Hf4O in R-3, neutral O vacancy (site 2 of 2), 30-atom cell by r2SCAN meta-GGA → mean outward relaxation of the nearest neighbours around the defect -0.010 Å, maximum host-atom displacement 0.049 Å
ordered Sn₀.₅Ge₀.₅Se₀.₁₂₅Te₀.₈₇₅ in P1, triclinic, neutral Te-on-Ge antisite (site 2 of 4), 32-atom supercell by r2SCAN meta-GGA → mean outward relaxation of the nearest neighbours around the defect 0.164 Å, maximum host-atom displacement 0.507 Å
Mg₃Ag₁₂Al in P4/mmm, tetragonal, neutral Mg vacancy (site 2 of 2), 32-atom supercell by r2SCAN meta-GGA → mean outward relaxation of the nearest neighbours around the defect -0.048 Å, maximum host-atom displacement 0.098 Å
Au₂AgAl in P4/mmm, tetragonal, neutral Ag vacancy, 32-atom supercell by r2SCAN meta-GGA → mean outward relaxation of the nearest neighbours around the defect -0.033 Å, maximum host-atom displacement 0.061 Å
VSnS₃Te in P3m1, trigonal, neutral S-on-Te antisite, 24-atom supercell by r²SCAN+D3(BJ) → mean outward relaxation of the nearest neighbours around the defect -0.149 Å, maximum host-atom displacement 0.219 Å
InB4Sb5 in Cm, neutral Sb vacancy (next to 3 B), 30-atom cell by DFT (PBEsol) → mean outward relaxation of the nearest neighbours around the defect 0.017 Å, maximum host-atom displacement 2.743 Å
SrMg3Ag2 in P6/mmm, neutral Sr vacancy, 36-atom cell by r2SCAN meta-GGA → mean outward relaxation of the nearest neighbours around the defect 0.008 Å, maximum host-atom displacement 0.077 Å
ordered W₀.₅Mo₀.₅SeTe in Pmm2, orthorhombic, neutral Se-on-Te antisite (next to 3 W), 24-atom supercell by r²SCAN+rVV10 → mean outward relaxation of the nearest neighbours around the defect -0.043 Å, maximum host-atom displacement 0.054 Å
ZrTaSeTe₃ in P3m1, trigonal, neutral Te vacancy (site 1 of 3), 24-atom supercell by r²SCAN+D3(BJ) → mean outward relaxation of the nearest neighbours around the defect 0.481 Å, maximum host-atom displacement 0.551 Å
BaYB₁₂ in P4/mmm, tetragonal, neutral B vacancy (site 1 of 3), 28-atom supercell by r2SCAN meta-GGA → mean outward relaxation of the nearest neighbours around the defect 0.085 Å, maximum host-atom displacement 0.233 Å
Au3Ag5In4 in P3m1, neutral Ag-on-In antisite (site 2 of 4), 48-atom cell by r2SCAN meta-GGA → mean outward relaxation of the nearest neighbours around the defect -0.025 Å, maximum host-atom displacement 0.056 Å
Ba3Tm2O5Cl2 in I4/mmm, neutral Ba vacancy (12-fold site), 24-atom cell by DFT (PBEsol) → mean outward relaxation of the nearest neighbours around the defect 0.066 Å, maximum host-atom displacement 0.100 Å